Formula	Symmetry	Case	measured	Theory	Remark	Surface energy [J/m^2]
PtNiGeSi	Pmc21	(010) surface, 11.8 Å film	-	PBEsol	-	1.98
face-centered cubic Ti(110) surface	-	17.2 Å film	Ti (P63/mmc): mean surface energy = 1.7 J/m²	PET-OMat-S (machine-learned potential)	-	1.77
W-Mo compound WMo2	Fmmm	(001) facet, 20.0 Å film	-	EAM (force field)	-	2.06
B1 AlN(110) surface	-	17.2 Å film	-	LDA	doubtful: it includes the strain energy of another functional's geometry	3.80
Cd2SeTe	P3m1	(11-20) surface, 4.5 Å film	-	r²SCAN	doubtful: it includes the strain energy of another functional's geometry	0.23
PtSeTe(11-20) surface	P3m1	5.9 Å film	-	PET-OMat-S (machine-learned potential)	-	0.66
FeB-type HfSi(100) surface	-	6.8 Å film	-	PBE	doubtful: it includes the strain energy of another functional's geometry	2.43
Nb2As3P	Cm	(010) surface, 5.0 Å film	-	PBEsol	-	1.82
Al2CS	P3m1	(11-20) surface, 3.4 Å film	-	PET-MAD-S 1.6+D3(BJ) (machine-learned potential)	-	1.17
TiTaCN(11-20) surface	R3m	7.7 Å film	-	r²SCAN	doubtful: it includes the strain energy of another functional's geometry	3.24
γ''-Ni3Nb(100) surface	-	3.6 Å film	-	PET-OMat-S (machine-learned potential)	-	2.42
altaite (PbTe)	-	(110) facet, 7.0 Å film	-	PBE	-	0.43
ordered PbS0.5Se0.5(10-10) surface	R-3m	4.9 Å film	-	PET-OMAD-S (machine-learned potential)	-	0.32
ZrGeTe4(110) surface	Cmc2_1	3.8 Å film	-	LDA	doubtful: it includes the strain energy of another functional's geometry	0.54
lanthanum nickel phosphide LaNi2P2	I4/mmm	(100) facet, 8.0 Å film	-	PBE	-	1.19
titanium palladium silicide TiPdSi2	P2_1/m	(010) facet, 7.0 Å film	-	r²SCAN+rVV10	doubtful: it includes the strain energy of another functional's geometry	1.66
ordered In0.4Ga0.6As(100) surface	C2	13.8 Å film	-	PBEsol	-	0.83
manganese arsenide Mn2As	P4/nmm	(100) facet, 5.3 Å film	-	PET-OMat-S (machine-learned potential)	-	1.28
rutile-type CrO2(100) surface	-	4.4 Å film	-	LDA	doubtful: it includes the strain energy of another functional's geometry	1.45
Pt2Ge3	Pnma	(100) surface, 8.2 Å film	-	PBEsol	-	1.88
low cristobalite (SiO2)	-	(100) facet, 7.6 Å film	SiO2 (amorphous): mean surface energy = 0.27 J/m² (surface enthalpy)	LAK	doubtful: it includes the strain energy of another functional's geometry	0.62
Bi2O2Se(101) surface	I4/mmm	7.4 Å film	-	PET-OMat-S (machine-learned potential)	-	0.35
yttrium gold germanide YAuGe	P6_3mc	(11-20) facet, 8.9 Å film	-	PBE	-	1.23
MoGeSi(100) surface	Pmn2_1	6.8 Å film	-	LDA	doubtful: it includes the strain energy of another functional's geometry	2.36
Ti-Ni-In compound Ti2Ni2In	P4_2/mnm	(100) facet, 6.8 Å film	-	PET-OMAD-S (machine-learned potential)	-	1.95
B2PSb(11-20) surface	P3m1	6.9 Å film	-	SevenNet-0 (machine-learned potential)	-	0.64
rock-salt YSb(001) surface	Fm-3m	12.2 Å film	-	PBEsol	-	0.64
BaScO2I	Cmcm	(100) surface, 9.1 Å film	-	revPBE	doubtful: it includes the strain energy of another functional's geometry	1.09
beta-NaFeO2-type ZnGeN2(010) surface	-	16.0 Å film	-	PBEsol	-	1.80
Co-Pt-Ni compound CoPtNi	P3m1	(11-20) facet, 6.6 Å film	-	PBE	-	1.97
ordered Zr0.5Ti0.5Si(100) surface	Pmn2_1	5.6 Å film	-	PBE	doubtful: it includes the strain energy of another functional's geometry	1.89
MgSiP2(010) surface	Pna2_1	8.1 Å film	-	PBEsol	doubtful: it includes the strain energy of another functional's geometry	0.74